* GaAl<sub>5</sub>PSb<sub>2</sub>As<sub>3</sub> [Pm]: GGA-PBE density 3.871 g cm⁻³, average distance from each atom to its closest neighbor 2.495 Å, cell parameter a 7.177 Å, b 4.144 Å, lattice constant c 10.15 Å, angle β between the conventional lattice vectors a and c 90.05 deg
* Ba2CaMoO6 [Fm-3m], (110) surface, 11.8 Å film: GGA-PBE (remark: doubtful: it includes the strain energy of another functional's geometry) E<sub>surf</sub> 0.8 J m⁻²
* SnSiGeC [Pmm2]: r²SCAN computed energy gap 0.0 eV
* zirconium chloronitride (ZrNCl), neutral Zr monovacancy (V<sub>Zr</sub>) in a sheet, 24-atom host supercell: GGA-PBEsol vertical distance between the top and bottom atoms 6.255 Å, average outward relaxation of the first-neighbor shell around the defect 0.123 Å, maximum change in position of a host atom 0.156 Å
* zinc monoxide (ZnO): HSE06@PBE computed energy gap 2.6 eV; vs observed: band gap 3.37 eV (wurtzite, bulk)
* ScAlN2 [P4/mmm], neutral N vacancy (next to 4 Al and 2 Sc), 32-atom cell, from the pure elements: GGA-PBEsol formation enthalpy 3.4 eV
* ordered In<sub>0.5</sub>Ga<sub>0.5</sub>S<sub>0.5</sub>Se<sub>0.5</sub>, 2D sheet: LDA (remark: doubtful) electron affinity χ 4.1 eV
* wurtzite GaAs [P63mc], (10-10) surface, 13.9 Å film: GLLB-SC computed energy gap 1.5 eV; vs observed: bulk GaAs (F-43m): band gap 1.43 eV (bulk)
* costibite (cobalt sulfoantimonide), (100) surface, thickness t = 9.0 Å: GGA-PBEsol E<sub>surf</sub> 1.3 J m⁻²
* boron nitride (BN), Ge dopant on a N site (Ge<sub>N</sub>) in a sheet, 1 in every 16 substituted: SCAN net spin magnetisation per cell 1 Bohr magnetons, highest spin moment of any atom 0.359 Bohr magnetons
* stishovite (SiO2) [P42/mnm], (001) surface, 9.4 Å film: r²SCAN average distance from each atom to its closest neighbor 1.713 Å, film thickness t from the outermost nuclear positions 8.262 Å, shortest interatomic distance 1.655 Å
* cassiterite (tin(IV) oxide), P dopant on an O site (P<sub>O</sub>), doped at 1 in 16, biaxially strained by +2% in the (001) plane: GGA-PBEsol ΔE<sub>sub</sub> 6.1 eV